Simulation summary

compound	case	functional	remark	result
W(CH₃)₃(CH)* dissociation into W(CH₃)₃* and CH* on W(110)	-	r²SCAN+rVV10//rev-vdW-DF2	the same calculation in rev-vdW-DF2 missed its lab check	E_a from the adsorbed reactant 0.58 eV
amorphous HfO₂, initial OH coverage 6.7 nm⁻², adsorbed HF amount 0.8 nm⁻²	1.20 nm^2 surface supercell	r²SCAN+rVV10	a rebuilt layer, which a real surface needn't reach; one patch of a glass that a learned potential made	avg. Bader partial charge prior to modification, surface O binding 1 added H -1.26 e; ⟨q_Bader⟩ after modification, surface O coordinated by 1 added H -1.26 e
the reaction Mo(C2H4)F5* → MoF5* + C2H4* on Mo(110)	-	optB88-vdW//rev-vdW-DF2	the same calculation in rev-vdW-DF2 missed its lab check	E_a from the adsorbed reactant 0.06 eV
SnO₂ (tetragonal, P42/mnm) with 3.12% Br occupancy of the O site (1.7×10²¹ cm⁻³)	periodic array of neutral dopants, at the undoped r2SCAN lattice, site symmetry m, no spin-orbit coupling	HSE06 on r²SCAN geometries	this method missed its lab check; another form is close in energy, and other methods may prefer it	computed E_g(doped) − E_g(undoped), taken between host-like band edges -0.183 eV